Computed values

NaMn15Se15At [C2, no. 5]
functional: HSE06
E_f: -1.03 eV per atom

Pr3SmPd2Sn2O14 [Pmm2, no. 25]
functional: r2SCAN
E_f: -2.40 eV per atom

Hf4Cu3Bi [Cmcm, no. 63], no spin
functional: r2SCAN
E_f: -0.16 eV per atom

Bi2SnO4 [I4/mmm]
functional: optB86b-vdW
E_f: -1.07 eV per atom

BaAc7Sb5Te2Se [R3m, no. 160]
functional: r2SCAN+rVV10
E_f: -1.71 eV per atom

3R-TaSe2 [R3m]
functional: r2SCAN+D4
E_f: -0.95 eV per atom

Cd(OH)Cl [R3m, no. 160]
functional: r2SCAN+rVV10
E_f: -1.33 eV per atom
experiment: Cd(OH)Cl (P63mc): formation enthalpy -119 kcal/mol (298 K)

Nd12ScMg45 [R3m, no. 160]
functional: r2SCAN
E_f: -0.09 eV per atom